- ThPt5Ge (R-3m): r2SCAN meta-GGA theoretical energy band gap 0.00 eV
- RaSrI4 (P2_1): HSEsol theoretical energy band gap 4.68 eV
- α-zirconium nitride iodide: HSE06 with spin-orbit coupling theoretical energy band gap 2.02 eV
- Hg4CdO5 (C2): HSE06+D3 theoretical energy band gap 2.38 eV
- LiBi3O4I2 (Amm2): r2SCAN+rVV10 theoretical energy band gap 2.28 eV
- KLiPt (P6_3/mmc): HSE06 hybrid DFT theoretical energy band gap 0.85 eV
- CuNi2O3 (C2/m): HSE06 hybrid DFT theoretical energy band gap 3.20 eV
- Sr2LaAl2NbO9 (P-3m1): HSE06 hybrid DFT theoretical energy band gap 4.42 eV